rev-vdW-DF2 gives AbA Ba-stacked BP on MoSSe, with the MoSSe atomic planes S, Mo, Se from the bottom up (atomic planes listed from the bottom, A/B/C for anions, layers strained to share one in-plane unit cell) (remark: not checked against measurements; sensitive to the choice of valence shells) a vertical distance between the nearest atomic planes of adjacent layers of 3.525 Å.

DD-r2SCAN predicts that Nb_Hf–Ba_Hf in monoclinic HfO2 (most stable geometry for each charge state) (remark: the pair may not be bound; not checked against measurements) has a charge-state transition level (2-/3-) referenced to the VBM of 5.48 eV, a pressure coefficient of ε(-2/-3) − EV of 26 meV/GPa and a ∂(E_CBM − ε(-2/-3))/∂P of -19 meV/GPa.

LAK on r2SCAN geometries predicts that an O atom (bonded to 2 In and 1 Ga; 2.89 Å from the defect) at interstitial H (charge -1; as H on metal; nearest metals Ga at 1.7 Å, In at 1.9 Å, Ga at 3.1 Å, Ga at 3.2 Å and In at 3.2 Å) in amorphous In-Ga-O with In:Ga = 1:2 (remark: such values missed their lab check; a learned potential made the glass; usually not the lowest form at this charge; includes a lasting rearrangement of the glass) has an oxygen-17 quadrupolar coupling C_Q of 3.62 MHz.

r2SCAN meta-GGA predicts that C_O–C_O in sapphire (Al2O3) (charge 0, C1 symmetry, local vibrational mode: the only one, mainly a stretch of C-C) (remark: its lab check passed, but had no case like this) has a harmonic frequency of 1183 cm^-1 and a harmonic LVM frequency ω of the doubly ¹³C-labeled defect (both ¹²C replaced) of 1137 cm^-1.